Calculated properties

NiMg2O3 (Immm), -1.5% uniaxial strain along [100]; MACE-MPA-0 (machine-learned potential); Γ-point frequency of the computational cell's topmost phonon branch: 522.0 cm⁻¹; elastic strain energy: 1.878 meV atom⁻¹; uniaxial stress σ (positive in tension): -4.178 GPa
CuCrO2 (Cmcm), -1.5% uniaxial strain along [100]; PET-OMat-S (machine-learned potential); Γ-point frequency of the computational cell's topmost phonon branch: 732.3 cm⁻¹
KSbO2 (C2/c); DFT (PBEsol); Γ-point frequency of the computational cell's topmost phonon branch: 585.1 cm⁻¹
manganese selenide (I-4m2); DFT (PBEsol); Γ-point frequency of the computational cell's topmost phonon branch: 231.7 cm⁻¹; largest single-site spin moment (m_max): 3.905 μB
ordered Sc0.5Ga0.5N (P1); r2SCAN meta-GGA; Γ-point frequency of the computational cell's topmost phonon branch: 653.2 cm⁻¹; enthalpy of mixing ΔH_mix from the F-43m end members GaN and ScN: 68.75 meV atom⁻¹
Cu2PbO3 (P2/m); r2SCAN meta-GGA; Γ-point frequency of the computational cell's topmost phonon branch: 579.0 cm⁻¹
ordered Al0.25In0.25Ga0.5P0.75As0.25 (Cm); DFT-LDA; Γ-point frequency of the computational cell's topmost phonon branch: 443.5 cm⁻¹; enthalpy of mixing ΔH_mix from the Fmm2 end members In2Ga2P3As and Al2Ga2P3As: -1.970 meV atom⁻¹
InMgBr3 (Pm-3m); DFT (PBEsol); Γ-point frequency of the computational cell's topmost phonon branch: 266.2 cm⁻¹
HfCd2O4 (Cmmm); DFT (PBEsol); Γ-point frequency of the computational cell's topmost phonon branch: 678.5 cm⁻¹
Ba2NiN2 (Fmmm); r2SCAN meta-GGA; Γ-point frequency of the computational cell's topmost phonon branch: 730.0 cm⁻¹; largest single-site spin moment (m_max): 1.089 μB
Gd3GaO (P-4m2), on the lattice of Gd3AlO; SevenNet-l3i5 (machine-learned potential); Γ-point frequency of the computational cell's topmost phonon branch: 300.9 cm⁻¹
SrCa2Cd3O6 (C2/m); HSE06 hybrid DFT; Γ-point frequency of the computational cell's topmost phonon branch: 479.0 cm⁻¹; enthalpy of mixing ΔH_mix from the C2/m end members SrCa5O6 and SrCd5O6: -11.17 meV atom⁻¹
germanium selenide (Pmmn); rVV10; Γ-point frequency of the computational cell's topmost phonon branch: 108.8 cm⁻¹
CaSe3 (Cmcm); PET-OMat-S+D3(BJ) (machine-learned potential) (remark: doubtful: it relaxed to a cell whose proportions differ from the given one's by over 8%); Γ-point frequency of the computational cell's topmost phonon branch: 248.2 cm⁻¹
ordered Cs1.5Rb0.5SbF5 (Amm2); r2SCAN meta-GGA; Γ-point frequency of the computational cell's topmost phonon branch: 530.5 cm⁻¹; enthalpy of mixing ΔH_mix from the Cmcm end members Rb2SbF5 and Cs2SbF5: 2.062 meV atom⁻¹
magnesium sulfide (I-4m2), on the lattice of MnS; PET-OMat-S (machine-learned potential) (remark: doubtful); Γ-point frequency of the computational cell's topmost phonon branch: 338.5 cm⁻¹
MgS2 (R-3m); PET-MAD-S 1.6 (machine-learned potential); Γ-point frequency of the computational cell's topmost phonon branch: 508.5 cm⁻¹
silicon diselenide (I-42d); r2SCAN meta-GGA; Γ-point frequency of the computational cell's topmost phonon branch: 448.4 cm⁻¹
Cd3CaF4Cl4 (Pm); r2SCAN+D3(BJ); Γ-point frequency of the computational cell's topmost phonon branch: 369.0 cm⁻¹; enthalpy of mixing ΔH_mix from the R-3m end members CdFCl and CaFCl: -2.276 meV atom⁻¹
Co2AlTi (P4/mmm); EAM (force field); Γ-point frequency of the computational cell's topmost phonon branch: 337.9 cm⁻¹; enthalpy of mixing ΔH_mix from the Pm-3m end members TiCo and AlCo: 9.306 meV atom⁻¹
WMoInKO8 (P3m1); r2SCAN meta-GGA; Γ-point frequency of the computational cell's topmost phonon branch: 1014 cm⁻¹; enthalpy of mixing ΔH_mix from the P-3m1 end members KInMo2O8 and KInW2O8: 0.110 meV atom⁻¹
Ca3SbCl3 (Pm-3m); DFT (PBEsol); Γ-point frequency of the computational cell's topmost phonon branch: 261.5 cm⁻¹; Voigt-Reuss-Hill Poisson ratio ν_VRH: 0.235; longitudinal acoustic velocity (polycrystalline average): 4.795 km s⁻¹; polycrystalline transverse sound velocity: 2.821 km s⁻¹; ΘD (elastic): 302.6 K
tin arsenide (C2/m); r2SCAN+rVV10; Γ-point frequency of the computational cell's topmost phonon branch: 232.2 cm⁻¹
Co4SbAs3S4 (P1); r2SCAN meta-GGA; Γ-point frequency of the computational cell's topmost phonon branch: 408.6 cm⁻¹; enthalpy of mixing ΔH_mix from the Pca21 end members CoAsS and CoSbS: 20.23 meV atom⁻¹